Computed values

PBEsol run on InGaAl2O6 (Cm) finished: D_calc = 5.335 g/cm^3, mean nearest-neighbour (NN) spacing = 1.881 angstrom, lattice constant a = 11.56 angstrom, cell length b = 3.015 angstrom, cell length c = 6.196 angstrom, β (conventional cell) = 105.3 °
HSE06@PBE run on baddeleyite-type HfO2, (001) surface, t_film = 5.2 Å finished: calculated band gap Eg = 6.13 eV; vs lab value: bulk HfO2 (monoclinic, P21/c): band gap 5.7 eV
PBEsol run on scheelite-type AgO4I, (001) surface, t_film = 5.8 Å finished: surface energy per unit area = 0.20 J/m^2
LDA run on TiSn3S4TeSe3 (R3m) finished: E_form = -0.55 eV/atom